DFT results

An O atom (bonded to 3 Ga; 3.20 Å from the defect) at an O vacancy holding one H (charge -1; as H on metal; the missing O was bonded to 2 In and 1 Ga; nearest metals Ga at 1.5 Å, In at 1.8 Å, In at 2.3 Å, Ga at 3.0 Å and Ga at 3.3 Å) in non-crystalline In-Ga oxide of metal composition In:Ga = 1:1 was studied in r2SCAN (remark: not checked against measurements; a learned potential made the glass; it may ionize in a larger cell; metals trap two of the electrons, and in HSE06 such forms are almost never as stable as charge +1; without the cell's charged background, about 0.2 eV higher per unit of positive charge; with the core hole its sign may differ), where its initial-state O 1s binding energy relative to the average for oxygen in the defect-free film equals 0.33 eV and its initial-state contribution to the O 1s binding energy shift, referenced to the same atom with no defect present equals -0.52 eV. Within r2SCAN+rVV10, a metal-ferroelectric-metal stack of (001)-oriented P4mm PbTiO3 and Pt(001) electrodes at zero bias (17 cation planes thick, ending in TiO2, fcc Pt strained to fit the film, abrupt single-domain model, with Al in place of all the outermost cations at its top interface, polarized toward the top interface, reached by spontaneous reversal from the opposite polarity) (remark: the same calculation in HSE06 missed its lab check; carriers spilled into the film in r2SCAN+rVV10, so barriers and fields reflect a pinned band edge, not the interface) is found to have an electron SBH at the interface on the tail side of the polarization vector of 0.69 eV, a conduction-band offset from the electrode Fermi level (P toward the interface) of -0.09 eV, a φBp at the interface where P points from the electrode into the film of 1.31 eV and a hole barrier Φh at the interface with positive bound polarization charge of 2.09 eV. an interface-adjacent O vacancy for o-HfO2(100) on a-SiO2 (5.9 Å into the amorphous SiO2 from interface 2, at a site bonded to 2 Si) was studied in TASK (remark: one site in one model; the same calculation in HSE06 missed its lab check), where its Et − EV (+2/0, o-HfO2) equals 0.86 eV. N2H4 adsorbed on Ir(111) precovered with 1.9 (Cp) per nm² (1.61 nm² cell) was studied in RPBE//rev-vdW-DF2 (remark: the same calculation in rev-vdW-DF2 missed its lab check on clean surfaces; the layer has a lower arrangement that the search missed), where its adsorbate binding energy (negative = attractive) equals -0.50 eV.